Calculated properties

At the r2SCAN+rVV10 level, a C atom (bonded to H and 2 C, and to 3 Ru of the surface) of intact adsorbed HfCp2Me2 on pristine ruthenium (0001) substrate (coverage 0.99 per nm²) (remark: partly dissociated, with a bond stretched by over 18%) shows a bond length C-H of 1.17 Å, a bond length C-C of 1.46 Å, a shortest bond length C-Ru (to the surface) of 2.20 Å, a longest bond length C-Ru (to the surface) of 2.50 Å and a height above the adsorbate-free surface's top heavy atom of 1.8 Å.
At the r2SCAN+rVV10 level, a C atom (bonded to 2 H, C and Zn, and to Ni of the surface) of intact adsorbed ZnEt2 on clean (010) face of orthorhombic NiSi (Pnma, shortest axis b) (coverage 0.44 per nm²) (remark: the thin slab distorts; the surface is metastable, as it has a lower form; at best metastable, as a reacted form is lower) shows a bond length C-H of 1.10 Å, a bond length C-C of 1.53 Å, a bond length C-Zn of 2.13 Å, a bond length C-Ni (to the surface) of 2.17 Å and a height above the adsorbate-free surface's top heavy atom of 2.5 Å.
At the r2SCAN+rVV10 level, a C atom (bonded to H and 2 C, and to Ta of the surface) of intact adsorbed pyridine on pristine tantalum (110) substrate (coverage 0.81 per nm²) shows a bond length C-H of 1.08 Å, a shortest bond length C-C of 1.43 Å, a longest bond length C-C of 1.45 Å, a bond length C-Ta (to the surface) of 2.32 Å and a height above the adsorbate-free surface's top heavy atom of 2.3 Å.
According to r2SCAN+rVV10, a C atom (bonded to 2 H, C and Al; C-C 1.54 Å, C-Al 1.97 Å) of intact adsorbed AlEt2Cl on α-cristobalite SiO$_2$(101) slab with single (Q3) silanols at a coverage of 4.9 nm⁻² (coverage 0.61 per nm²) has a bond length C-H of 1.10 Å and a height above the adsorbate-free surface's top heavy atom of 1.6 Å.
At the r2SCAN+rVV10 level, a C atom (bonded to 3 H and Si; one of 3 alike) of intact adsorbed SiMe3Cl on clean (110) surface of InP (coverage 0.68 per nm²) shows a bond length C-H of 1.09 Å, a bond length C-Si of 1.85 Å and a height above the adsorbate-free surface's top heavy atom of 4.2 Å.
According to r2SCAN+rVV10, a C atom (bonded to 2 H and C, and to Al of the surface; one of 2 alike) of intact adsorbed C2H4 on bare Al(111) (coverage 0.91 per nm²) has a bond length C-H of 1.09 Å, a bond length C-C of 1.53 Å, a bond length C-Al (to the surface) of 2.04 Å and a height above the adsorbate-free surface's top heavy atom of 2.3 Å.
At the r2SCAN+rVV10 level, a C atom (bonded to 3 H and C) of intact adsorbed EtSH on fluorinated ZnO(10$\bar{1}$0) (wurtzite) with F at 11.9 per nm² (coverage 0.75 per nm²) (remark: the surface is metastable, as it has a lower form; a bond of the surface opens) shows a bond length C-H of 1.09 Å, a bond length C-C of 1.51 Å and a height above the adsorbate-free surface's top heavy atom of 2.4 Å.
At the r2SCAN+rVV10 level, a C atom (in C6H14N; bonded to H, N and 2 C; C-N 1.51 Å, C-C 1.53 Å) of the adsorbed product of the step SiH3(NiPr2) → SiH3* + NiPr2* on O(2×1)/W(110) with threefold-hollow adsorption at θ_O = 0.5 (coverage 0.88 per nm²) (remark: the product may have lower forms) shows a bond length C-H of 1.10 Å and a height above the adsorbate-free surface's top heavy atom of 1.8 Å.
At the r2SCAN+rVV10 level, a C atom (bonded to 3 H and C; 1.9 Å above the adsorbate-free surface's top heavy atom) of intact adsorbed ZnEt2 on monoclinic HfO$_2$ ($\bar{1}$11) surface after fluorination (18.3 × 10¹⁴ F atoms/cm²) (coverage 0.76 per nm²) (remark: the surface is metastable, as it has a lower form; a bond of the surface opens) shows a bond length C-H of 1.09 Å and a bond length C-C of 1.53 Å.